DFT results

Calculations on the reaction (CH3)2NNH2* → CH3N(CH2)NH2* + H* on Ru(0001) precovered with 9.8 NH per nm² (1.02 nm² cell) with rev-vdW-DF2 (remark: this method missed its lab check on clean surfaces' barriers; the layer rearranges into a higher form than its reference, and a lower one may exist; it binds differently on the clean surface) yield a coverage-induced shift of the transition-state energy from its clean-surface value, both relative to the gas phase of 1.64 eV. With RPBE//rev-vdW-DF2, we obtain for the reaction MoCp2Cl2* → MoCpCl2* + (Cp)* on Mo(110) precovered with 11.4 H per nm² (1.75 nm² cell) (remark: the clean surface's value is doubtful; the clean surface was searched harder than the layer; DFT didn't follow the whole path; it binds differently on the clean surface) a coverage-induced shift of the transition-state energy from its clean-surface value, both relative to the gas phase of 1.87 eV. With rev-vdW-DF2, we obtain for the reaction Rh(MeCp)(chd)* + O* → Rh(MeCp)* + cyclo[CH(O)CHCH2CH2CHCH]* on Rh(211) precovered with 7.9 O per nm² (1.78 nm² cell, chd: 1,3-cyclohexadiene) (remark: this method missed its lab check on clean surfaces' barriers; the layer rearranges into a higher form than its reference, and a lower one may exist; the barrier may be too low, as DFT didn't follow the whole path; an earlier saddle may be higher; it binds differently on the clean surface; the clean surface's cell may differ in width) a coverage-induced shift of the transition-state energy from its clean-surface value, both relative to the gas phase of 2.32 eV. With rev-vdW-DF2, we obtain for IrF6* → IrF5* + F* on Ir(211) precovered with 7.3 NH/nm² (surface cell area 1.09 nm²) (remark: this method missed its lab check on clean surfaces' barriers; the layer rearranges into a higher form than its reference, and a lower one may exist; the clean surface's value is doubtful) a coverage-induced shift of the transition-state energy from its clean-surface value, both relative to the gas phase of 0.49 eV. With RPBE//rev-vdW-DF2, we obtain for the reaction Rh(CH2CHCH2)* → Rh* + CH2CHCH2* on Si-terminated MnP-type RhSi(011) (axes b < a < c) precovered with 15.2 Si per nm² (surface cell area 1.58 nm²) (remark: the saddle has no imaginary mode on a rigid slab; the surface itself rearranges; the clean surface's value is doubtful) a coverage-induced shift of the transition-state energy from its clean-surface value, both relative to the gas phase of -1.42 eV. With r2SCAN+rVV10//rev-vdW-DF2, we obtain for the reaction Si2H6* → 2 SiH3* on Si-terminated tetragonal MoSi2(112) precovered with 2.4 (CH3)3CN per nm² (surface cell area 1.65 nm²) (remark: the same calculation in rev-vdW-DF2 missed its lab check on clean surfaces' barriers; the clean surface's cell may differ in width) a coverage-induced shift of the transition-state energy from its clean-surface value, both relative to the gas phase of 0.77 eV.